Computed values

| formula | system | functional | remark | result |
|---|---|---|---|---|
| amorphous In-Ga-Zn oxide (In:Ga:Zn = 3:1:1) | In atom (with a share of the trapped electrons; neighbours O at 2.08, 2.11 and 2.14 Å; nearest metal In at 2.76 Å; 1.56 Å from the defect) at an O vacancy with one H 3.6 Å away (charge -1; as H on metal; the missing O was bonded to 2 In and 1 Zn; the metals nearest to the vacant site are In at 1.6 Å, In at 2.1 Å, In at 2.2 Å, Zn at 2.6 Å and Zn at 3.1 Å) | DFT (r2SCAN) | such values missed their lab check, which had only other elements; a learned potential made the glass; it may ionize in a larger cell; metals trap two of the electrons, and in HSE06 such forms are almost never as stable as charge +1 | ¹¹⁵In quadrupolar coupling constant C_Q 284 MHz; EFG asymmetry parameter η 0.70 |
| a-InGaZnO (In:Ga:Zn = 5:1:3) | In atom (bonded to 5 O and 1 H; to 6 O without the defect; 2.18 Å from the defect) at an O vacancy holding one H (charge +1; as H on metal; the missing O was bonded to 2 In and 2 Zn; nearest metals Zn at 1.8 Å, In at 2.2 Å, In at 2.2 Å, Zn at 2.9 Å and Zn at 3.5 Å) | HSE06 on r2SCAN geometries | such values missed their lab check, which had only other elements; a learned potential made the glass; the sign means little, as η is near 1 | ¹¹⁵In quadrupolar coupling constant C_Q -207 MHz |